Calculated properties

| Formula | Space group | Theory | Electric field gradient Vzz at Ir [×10²¹ V/m²] | Ir quadrupolar asymmetry parameter ηQ | Ir quadrupolar coupling magnitude [MHz] | Highest NQR transition frequency for Ir [MHz] |
|---|---|---|---|---|---|---|
| La3Ir2 | R-3, #148 | r2SCAN | -15.9 | 0.55 | 315 | 165 |